| formula | space group | case | functional | remark | result |
|---|---|---|---|---|---|
| non-crystalline InGaZnO4 formed by cooling at 270 kelvin per picosecond | - | O atom (bonded to 1 In, 1 Ga and 1 Zn; to 2 In, 1 Ga and 1 Zn without the defect; 3.99 Å from the defect) at an O vacancy holding two H (charge +2; as one H on metal and a hydroxyl; the missing O was bonded to 2 Ga and 1 Zn; nearest metals Ga at 1.8 Å, Zn at 1.9 Å, Ga at 2.4 Å, In at 2.8 Å and Zn at 3.6 Å) | r2SCAN | such values missed their lab check; a learned potential made the glass; includes a lasting rearrangement of the glass | quadrupole coupling C_Q of ¹⁷O 4.06 MHz; field-gradient asymmetry η 0.46 |
| Si(111) with every atop Si site capped by one H atom | - | ordered monolayer of the alkyne C20H38 (Si-H* + R-C≡CH → Si-CH=CHR*, R = octadecyl), molecular coverage 3.13 nm⁻², 2 per periodic cell | r2SCAN+rVV10 on rev-vdW-DF2 geometries | not checked against measurements | reaction energy per molecule (from the uncoated surface and the gas, negative if favourable) -3.50 eV |
| bare α-quartz SiO2(0001), closed by siloxane bridges | - | band of the Si-N stretch of N bonded to two C and two Si (mixed with the N-C stretch of CH2 bonded to C and N; one mode per cell) at the reacting site after the step Hf(NEtMe)4 → Hf(NEtMe)3* + NEtMe*, 1.4 nm² cell | r2SCAN+rVV10 | not checked against measurements; the product may have lower forms; less sure, as it couples to atoms that were held | infrared intensity (per cell, field normal to the surface) 57 km/mol |
| decomposition of adsorbed Si(CH3)2(OC(CH3)(CHC(CH3)(O))) to adsorbed Si(CH3)(OC(CH3)(CHC(CH3)(O))) and adsorbed CH3 on Ir(111) | - | - | r2SCAN+rVV10//rev-vdW-DF2 | the same calculation in rev-vdW-DF2 missed its lab check | activation barrier from the adsorbed reactant 0.15 eV |
| reaction Ru(CH2CHCH2)2(cod)(g) + 28 O3(g) → Ru(s) + 14 CO2(g) + 11 H2(g) + 28 O2(g) | - | cod: 1,5-cyclooctadiene | RPBE//rev-vdW-DF2 | this method missed its lab check, putting depositions too far uphill | electronic reaction energy -96.40 eV; reaction free energy with each gas at 1 bar (200 °C) -113.72 eV; reaction free energy with each gas at 1 bar (300 °C) -117.02 eV; reaction free energy with each gas at 1 bar (400 °C) -120.28 eV |
| SiCl3F(ads) → SiCl2F(ads) + Cl(ads) on Si-terminated NiSi2(111) | - | - | RPBE//rev-vdW-DF2 | the reactant is unbound in this method, so this means little | activation barrier from the adsorbed reactant 1.02 eV |
| fluorinated monoclinic HfO2(001), with 7.6 bridging F per nm² | - | surface O atom (bonded to 2 Hf, and to Si of the adsorbate; level with the adsorbate-free surface's top heavy atom) beside reacted SiMe3Cl (split into C3H9Si (on O) and Cl (on Hf)), coverage 0.95 per nm² | r2SCAN+rVV10 | one of several forms of this termination; the surface is metastable, as it has a lower form; other products may be lower | bond length O-Hf 2.12 Å; bond length O-Si (to the adsorbate) 1.72 Å |
| a-In–Ga–Zn–O with cation ratio In:Ga:Zn = 1:3:6 | - | O atom (bonded to 4 Zn; 3.56 Å from the defect) at an O vacancy holding two H (charge +2; as one H on metal and a hydroxyl; the missing O was bonded to 1 Ga and 3 Zn; nearest metals Ga at 1.7 Å, Zn at 2.0 Å, Zn at 2.1 Å, Zn at 2.4 Å and Ga at 3.3 Å) | r2SCAN | such values missed their lab check; a learned potential made the glass; includes a lasting rearrangement of the glass | quadrupole coupling C_Q of ¹⁷O 1.82 MHz; field-gradient asymmetry η 0.57 |
| the aqueous equilibrium [Sb(OH)3] + H3PO4 + H2O ⇌ [Sb(H2PO4)(OH)2(H2O)2] | - | ligand, in any protonation state: phosphate | ωB97M-V/SMD//B3LYP-D4 with 12 explicit outer waters | not checked against measurements, and ωB97M-V/SMD's mean absolute error on binding constants is 1.8 log units | log10 of the equilibrium constant at 25 °C 0.2; standard Gibbs energy of reaction at 25 °C -1.3 kJ/mol |
| amorphous Si3N4 film surface with NH2 and NH site densities of 4.3 and 4.3 nm⁻², respectively | - | inhibitor layer of benzoic acid (bound by PhCOOH + NH2* → C7H5O2* + NH3), surface cell area 1.16 nm², 0.9 molecules nm⁻² | r2SCAN+rVV10 | one patch of a glass that a learned potential made; the slab has a lower form | highest occupied level of the slab (relative to vacuum) -4.47 eV; lowest unoccupied level of the slab (relative to vacuum) -1.96 eV |
| anatase-type TiO2 with Ti-site co-doping by 2 In and 1 Mo per 8 formula units | - | most stable ordering identified (P1), optimized at zero stress, undistorted anatase axes labeled so that a ≤ b, single-domain state at 0 K and fixed strain | LDA | the same calculation in r2SCAN+rVV10 missed its lab check; the cell is polar, so this may be a frozen ferroelectric's response | mean static permittivity 47.9; static permittivity along a 70.9; static permittivity along b 53.1; static permittivity along c 19.8 |
| gaseous SF6 | - | name: sulfur hexafluoride | PBE0-D3(BJ)//ωB97X-D3(BJ) | not checked against measurements | vertical ionization energy 14.90 eV; adiabatic ionization energy (the cation is in loosely held pieces) 13.83 eV; anion vertical detachment energy 3.73 eV |
| vacant O site near the interface of SiO2 on the (110) surface of Si0.75Ge0.25 strained to Si | - | 2-coordinated site (all Si) in amorphous SiO2, 4.7 Å away from interface 2 | HISS | one site in one model; a metastable level in HSE06; the same calculation in HSE06 missed its lab check | transition level above valence band of Si0.75Ge0.25 (+2/+1) 0.47 eV |
| freestanding 2-cation-layer (100) slab cleaved from bulk C2/m β-Ga2O3 | - | indexed with a = 12.2 Å, b = 3.0 Å, c = 5.8 Å, no adsorbates | r2SCAN+rVV10 | not checked against measurements | surface energy (mean of both faces) 0.84 J/m²; energy relative to the bulk β (C2/m) phase 461.5 meV per cation; magnitude of the difference between its faces' vacuum levels 0.00 eV |
| W self-diffusion along the Σ13 (431)[-111] symmetric tilt grain boundary in bcc W | - | - | PBEsol | the same calculation in r2SCAN missed its lab check | migration barrier of the W vacancy (along [-111]) 0.98 eV; migration barrier of the W vacancy (along [2-57]) 0.98 eV; migration barrier of the W self-interstitial (along [-111]) 0.65 eV; migration barrier of the W self-interstitial (along [2-57]) 0.65 eV |
| alpha-Al2O3 | R-3c | Rh_i, spin state with total moment 0 μB for defect charge +3 and 1 μB for defect charge +2, metastable form of the defect at charge +2 | DD-r2SCAN | - | transition level above valence band (+3/+2) 4.53 eV; transition level below conduction band (+3/+2) 5.62 eV |
| bare (-111) surface of monoclinic ZrO2 | - | C atom (in C3H9Si; bonded to 3 H and Si; one of 3 alike) of reacted SiMe3Cl (split into C3H9Si (on O) and Cl (on Zr)), adsorbed at a surface density of 0.75 × 10¹⁴ per cm² | r2SCAN on r2SCAN+rVV10 geometries | other products may be lower | Bader charge of C (ground state) -0.70 e; Bader charge of C (with the core hole, counting its charge) -1.39 e; adsorbate's gain of Bader electrons with the core hole (which overstates the charge transfer) 0.09; range of the initial-state C 1s shifts over the like atoms (highest less lowest) 0.36 eV |
| oxygen vacancy in amorphous mixed In–Ga oxide, metal ratio In:Ga = 1:5 | - | simulation cell of 180 atoms, sample ID 6 | DD-PBE0 | a learned potential made the glass; not checked against measurements; corrected for the glass's own relaxation | long-range migration barrier from the deepest site (charge +2) 1.95 eV |
| dissociation of adsorbed CH3CH2OH into adsorbed CH3CHOH and H on Br-precovered Mo(110) (5.3 Br atoms per nm²) | - | supercell area of 1.12 nm² | harmonic transition-state theory on r2SCAN+rVV10//rev-vdW-DF2 | the same calculation in rev-vdW-DF2 missed its lab check on clean surfaces' barriers; the layer rearranges into a higher form than its reference, and a lower one may exist; the barrier may be too high, as the path starts above the reactants' lowest state | log10 of the forward rate constant in s⁻¹ (200 °C) 2.9; log10 of the forward rate constant in s⁻¹ (300 °C) 4.4; log10 of the forward rate constant in s⁻¹ (400 °C) 5.5; log10 of the backward rate constant in s⁻¹ (300 °C, per site at unit coverages) 5.0 |
| adsorbed layer of Cl atoms on Al-terminated RuAl(100) | - | supercell area of 1.07 nm² | RPBE//rev-vdW-DF2 | not checked against measurements; the surface itself rearranges; at best metastable in rev-vdW-DF2 | mean formation energy per adsorbate (12.1 per nm², against Cl2(g)) -1.29 eV |
| a single Au adatom on Ag(111) | - | - | transition-state theory on PBEsol with r2SCAN+rVV10's prefactor | the same calculation in r2SCAN+rVV10 missed its lab check on barriers; only a scale, as the barrier is under 3 kT | rate per path of hopping in the easiest direction (100 °C) 7.5e+10 s⁻¹; rate per path of hopping in the easiest direction (250 °C) 1.7e+11 s⁻¹; rate per path of hopping in the easiest direction (400 °C) 2.6e+11 s⁻¹ |
| a-In–Ga–Zn–O with cation ratio In:Ga:Zn = 1:1:2 | - | O atom (bonded to 4 Zn; 2.52 Å from the defect) at an O vacancy (charge +2; the missing O was bonded to 1 In, 1 Ga and 2 Zn; nearest metals Zn at 1.7 Å, In at 2.3 Å, Ga at 2.5 Å, Zn at 3.1 Å and Zn at 3.3 Å) | r2SCAN | such values missed their lab check; a learned potential made the glass; includes a lasting rearrangement of the glass | quadrupole coupling C_Q of ¹⁷O -1.55 MHz; field-gradient asymmetry η 0.77 |
| B3-type AlN with cation-site occupancies of 16.7% Ca and 16.7% Hf | - | 0 GPa, Al32Ca8Hf8N48 quasirandom supercell, single configuration | LDA | not checked against measurements | lattice constant a 4.561 Å |
| the Si vacancy on Ir/Si-terminated MnP-type IrSi(010) | - | ideal cut | PBEsol + transition-state theory with r2SCAN vibrations | the same calculation in r2SCAN missed its lab check on pure metals' adatoms; the perfect crystal would probably distort at 0 K; a lower path may exist; this ideal face wouldn't be stable in equilibrium; the crystal distorts easily, so it may depend on the cell | log10 of the defect's own diffusion coefficient in cm²/s at 300 °C (along [100]) -13.4 |
| one Ir atom on free-standing monolayer 1H-MoS2 with O in place of both S atoms of one column | - | - | RPBE on r2SCAN+rVV10 geometries | the same calculation in r2SCAN+rVV10 missed its lab check | energy relative to the free atom (at the transition state for passing through) 1.64 eV; energy relative to an adatom on the pristine sheet (at the transition state for passing through) 4.08 eV |
| SiClF3_ads → SiF3_ads + Cl_ads on silicon-terminated TiSi2(111) with the C54 structure | - | - | optB88-vdW//rev-vdW-DF2 | not checked against measurements | reaction energy (each species adsorbed separately) -0.42 eV |
| a-In–Ga–Zn–O with cation ratio In:Ga:Zn = 5:1:6 | - | O atom (bonded to 3 In and 1 Zn; 3.82 Å from the defect) at interstitial H (charge -1; as H on metal; nearest metals In at 1.8 Å, Zn at 2.2 Å, Zn at 2.5 Å, Zn at 3.2 Å and In at 3.3 Å) | r2SCAN | not checked against measurements; a learned potential made the glass; usually not the lowest form at this charge; without the cell's charged background, about 0.2 eV higher per unit of positive charge; with the core hole its sign may differ | initial-state O 1s binding-energy shift (relative to its element's mean in the defect-free film) -0.69 eV; initial-state O 1s binding-energy shift (relative to the same atom without the defect) -0.20 eV |
| a-In–Ga–Zn–O with cation ratio In:Ga:Zn = 3:1:1 | - | O atom (bonded to 2 In and 1 Zn; 3.33 Å from the defect) at an O vacancy holding two H (charge +2; as one H on metal and a hydroxyl; the missing O was bonded to 3 In; nearest metals In at 1.8 Å, In at 2.5 Å, In at 2.7 Å, Zn at 3.3 Å and In at 3.5 Å) | HSE06 on r2SCAN geometries | such values missed their lab check; a learned potential made the glass | quadrupole coupling C_Q of ¹⁷O -4.90 MHz |
| gaseous HfCl3(OEt) | - | - | PBE0-D3(BJ) | - | dipole moment 3.49 D; HOMO energy -9.00 eV; calculated HOMO-LUMO gap 7.76 eV; zero-point energy 193.7 kJ/mol; standard entropy at 298 K 451 J/(mol K); harmonic wavenumber of the strongest infrared band 1205 cm-1 |
| a-InZnO (In:Zn = 1:3) | - | O atom (neighbours Zn at 1.91 Å (which has 4 O), Zn at 1.92 Å (3 O), Zn at 1.98 Å (4 O), Zn at 2.03 Å (4 O); 2.33 Å from the defect) with the most spin in its sphere at an O vacancy holding two H (charge +1; as two H on metals; the missing O was bonded to 1 In and 3 Zn; nearest metals In at 1.9 Å, Zn at 2.1 Å, Zn at 2.2 Å, Zn at 2.4 Å and In at 3.3 Å) | r2SCAN | a learned potential made the glass; the structure isn't a minimum in HSE06; this form is never the stable one in HSE06 | isotropic ¹⁷O hyperfine coupling -36.0 MHz; principal ¹⁷O hyperfine value (smallest in size) 5.0 MHz; principal ¹⁷O hyperfine value (middle in size) 5.0 MHz; principal ¹⁷O hyperfine value (largest in size) -116 MHz |
| the aqueous cleavage of the Ge-Ge bond of Ge(GeH3)(SiH3)(OH)-GeH3 (a cluster model of SiGe) by HF | - | 3 further explicit waters, etchant at 1 mol/L, direct path with no adduct | ωB97M-V/SMD//B3LYP-D4 | this method missed its lab check; ωB97M-V's barriers for Ge and SiGe are far above those from measured etch rates | gas-phase electronic part of the Gibbs energy barrier at 25 °C 113.8 kJ/mol; continuum solvation part of the Gibbs energy barrier at 25 °C -24.0 kJ/mol; zero-point part of the Gibbs energy barrier at 25 °C -8.0 kJ/mol; thermal enthalpy part of the Gibbs energy barrier at 25 °C 1.4 kJ/mol; entropic (-TΔS) part of the Gibbs energy barrier at 25 °C 48.4 kJ/mol |
| B4C | Cm | interstitial Cr | DD-RSH-CAM | a lower state may be missing; this method missed its lab check on levels | zero phonon line (electron capture at charge +2) 2.68 eV; relaxation energy (electron capture at charge +2) 0.19 eV; mean phonon energy (electron capture at charge +2) 88 meV; lower bound on the Huang Rhys factor (electron capture at charge +2) 2.1; classical barrier to nonradiative capture (electron capture at charge +2) 8.18 eV; emission peak if radiative (electron capture at charge +2) 2.49 eV |